Compound, Symmetry, System, Theory, Remark, "Equilibrium activation energy Q for diffusion via Al vacancies in the Au-rich limit, measured from its lowest-energy site [eV]", "Activation energy for Al-vacancy-mediated diffusion at equilibrium under Al-rich conditions, referenced to the most stable site [eV]"
Al₂Au, #225, "rhodium impurity atoms dissolved, rich limits set by the pure elements or spontaneous vacancies, ignoring other compounds", r²SCAN, this method missed its lab check, 3.25, 6.16